Calculations on an H atom (of a hydroxyl; nearest O at 1.017 and 1.53 Å; its O has In at 2.08 Å (which has 3 O), In at 2.21 Å (6 O), In at 2.43 Å (5 O)) at interstitial H (charge -1; as a hydroxyl; nearest metals In at 2.6 Å, In at 2.6 Å, In at 2.7 Å, In at 2.8 Å and In at 3.1 Å) in amorphous In-Ga-Zn oxide (In:Ga:Zn = 10:1:1) with LAK on r2SCAN geometries (remark: such values missed their lab check, which had only other elements; a learned potential made the glass; it may ionize in a larger cell; metals trap two of the electrons, and in HSE06 such forms are almost never as stable as charge +1) yield an electric quadrupole coupling constant C_Q of the ²H nucleus of 0.151 MHz and a quadrupolar asymmetry of 0.08.